Computed values

formula	space group	system	method	result
ordered In0.25Al0.75P0.5Sb0.25As0.25	Cm	+2% isotropic strain within the (100) plane	HSE06	maximum distance from As to its first-shell neighbors 2.503 Å; out-of-plane strain normal to (100) -0.987 %
Sr2Ni2As2N	C2/m	under uniaxial strain of -1% in the [001] direction	r2SCAN	maximum distance from As to its first-shell neighbors 2.374 Å; mean lateral strain ε_lat 0.216 %
ordered In0.8Ga0.2As0.2Sb0.8	Imm2	-0.8% isotropic strain within the (001) plane	r2SCAN	maximum distance from As to its first-shell neighbors 2.684 Å; out-of-plane strain normal to (001) 0.832 %
UAs2	Pnma	+3.6% isotropic strain within the (100) plane	PBEsol	maximum distance from As to its first-shell neighbors 3.134 Å; out-of-plane strain normal to (100) -4.589 %
ordered Ta0.5Nb0.5As	Imm2	-1.2% isotropic strain within the (001) plane	r2SCAN	maximum distance from As to its first-shell neighbors 2.613 Å; out-of-plane strain normal to (001) 1.259 %
K3Ag2AuAs2	C2/m	-1.2% isotropic strain within the (001) plane	r2SCAN	maximum distance from As to its first-shell neighbors 2.562 Å; out-of-plane strain normal to (001) 0.897 %
Sb2As2Te3	Pm	pressure: 1.5 GPa	r2SCAN+D3(BJ)	maximum distance from As to its first-shell neighbors 3.197 Å; volume strain εV -3.761 %
In3As2Sb	Immm	+1% isotropic strain within the (001) plane	r2SCAN	maximum distance from As to its first-shell neighbors 2.963 Å; out-of-plane strain normal to (001) -0.966 %
In3B2As5	Imm2	+3% biaxial strain in the (100) plane	r2SCAN	maximum distance from As to its first-shell neighbors 2.247 Å; out-of-plane strain normal to (100) -1.537 %
AsO2	Pmna	-	r2SCAN+D3(BJ)	maximum distance from As to its first-shell neighbors 1.818 Å
Li4Sr4As3P	Pm	at 3 GPa	HSE06	maximum distance from As to its first-shell neighbors 3.188 Å; volume strain εV -6.186 %
ordered Ga0.8Al0.2As0.4Sb0.6	Imm2	+1% isotropic strain within the (100) plane	HSE06	maximum distance from As to its first-shell neighbors 2.520 Å; out-of-plane strain normal to (100) -0.465 %
PbAs	C2/m	under uniaxial strain of -4.5% in the [001] direction	r2SCAN+rVV10	maximum distance from As to its first-shell neighbors 2.420 Å; mean lateral strain ε_lat 1.228 %
ordered K1.5Na0.5AuAs	Pm	pressure: 2 GPa	HSE06	maximum distance from As to its first-shell neighbors 2.497 Å; volume strain εV -7.090 %
CdAl4As2P2S	Pm	-0.75% isotropic strain within the (001) plane	HSE06	maximum distance from As to its first-shell neighbors 2.569 Å; out-of-plane strain normal to (001) 0.417 %
MoAs2	Cmc21	-	r2SCAN	maximum distance from As to its first-shell neighbors 2.616 Å
AsCl5	C2/m	pressure: 2 GPa	HSE06+D3	maximum distance from As to its first-shell neighbors 2.247 Å; volume strain εV -13.74 %
ordered AlP0.25As0.25Sb0.5	Cm	under uniaxial strain of -3% in the [001] direction	HSE06	maximum distance from As to its first-shell neighbors 2.484 Å; mean lateral strain ε_lat 0.779 %
In5GaAs3Sb3	Pmm2	-	r2SCAN	maximum distance from As to its first-shell neighbors 2.674 Å
GaB4AsSb4	Cm	-2.4% isotropic strain within the (001) plane	r2SCAN	maximum distance from As to its first-shell neighbors 2.171 Å; out-of-plane strain normal to (001) 1.271 %
Al6AsP5	Cm	under uniaxial strain of +2% in the [001] direction	r2SCAN	maximum distance from As to its first-shell neighbors 2.456 Å; mean lateral strain ε_lat -0.478 %
ordered AlP0.5As0.5	Pmn21	under uniaxial strain of -2.4% in the [010] direction	PBEsol	maximum distance from As to its first-shell neighbors 2.465 Å; mean lateral strain ε_lat 0.631 %
In7P3As3Sb	Imm2	-	r2SCAN	maximum distance from As to its first-shell neighbors 2.643 Å
In5GaAs2Sb4	Cm	-0.5% isotropic strain within the (010) plane	r2SCAN	maximum distance from As to its first-shell neighbors 2.696 Å; out-of-plane strain normal to (010) 0.396 %
CdSnAsSb	Cc	+1% uniaxial strain along [001]	r2SCAN	maximum distance from As to its first-shell neighbors 2.668 Å; mean lateral strain ε_lat -0.285 %